DFT results

## In2GaP3 (P-4m2), neutral Ga vacancy, 24-atom cell
DD-RSH-CAM results
remark: doubtful
net spin moment of the cell: 0.250 μB
largest spin moment on one atom: 0.113 μB

## ScPtAu (I4mm, #107)
DFT-PBEsol results
energy of formation: -0.91 eV per atom

## Mg2ZnS2Se (Cmc2_1, #36)
HISS results
computed band gap: 4.28 eV

## Pb4SSe2Te (Cmmm, #65), As-for-Se substitution, substitution level 1/8
DFT-PBEsol results
substitution energy: 1.59 eV

## Be4SbAsN6 (Cm)
PET-OMat-S (machine-learned potential) results
volume: 9.3 Å³ per atom

## Mg2HfZrRh4 (P4/mmm, #123), Ti-for-Hf substitution, substitution level 1/4
DFT-PBEsol results
density of states within about 0.4 eV of the Fermi level: 0.318 states/eV per atom

## La3RhNi2Sn3(10-10) surface (P-62m, #189), thickness t = 12.8 Å
DFT-r2SCAN results
work function: 2.67 eV

## SrPdAgGe2 (I-4m2, #119)
DFT-PBEsol results
density of states within about 0.4 eV of the Fermi level: 0.444 states/eV per atom

## SrZn2InGa(1 0 0) surface (I4mm, #107), thickness t = 4.4 Å
DFT-HSE06 results
density of states within about 0.2 eV of the Fermi level: 0.496 states/eV per atom

## Z phase (TaCrN)
MACE-MPA-0 (machine-learned potential) results
shear modulus (Hill average): 122.5 GPa
Young's modulus (Hill average): 318.8 GPa
elastic constant C11: 501.7 GPa
elastic constant C12: 231.1 GPa
elastic constant C13: 167.8 GPa
elastic constant C33: 339.6 GPa

## Ti4Ir7Si6 (Im-3m, #229), Mg-for-Ti substitution, substitution level 1/8
DFT-HSE06 results
density of states within about 0.4 eV of the Fermi level: 0.092 states/eV per atom

## LuScMn2Ru2Si4 (C222, #21)
optB88-vdW results
remark: doubtful: it includes the strain energy of another functional's geometry
energy of formation: -0.64 eV per atom